- the gas-phase reaction BBr3(py) → BBr3 + pyridine, py: pyridine: PBE0-D3(BJ) d_reactant(B-N), leaving ligand 1.601 Å, cumulative Wiberg-Mayer bond order of the leaving ligand to the remaining fragment 0.75, relaxed bond stiffness (inverse compliance) of the bond being cleaved 227 N/m, Bader charge of the leaving ligand in the reactant 0.05 e, electronic dissociation energy with fragments kept at their geometries in the reactant 254 kJ mol⁻¹
- the gas-phase reaction BCl2(NHEt) → BCl2 + NHEt: PBE0-D3(BJ) d_reactant(B-N), leaving ligand 1.383 Å, cumulative Wiberg-Mayer bond order of the leaving ligand to the remaining fragment 1.34, relaxed bond stiffness (inverse compliance) of the bond being cleaved 687 N/m, Bader charge of the leaving ligand in the reactant -0.68 e, electronic dissociation energy with fragments kept at their geometries in the reactant 567 kJ mol⁻¹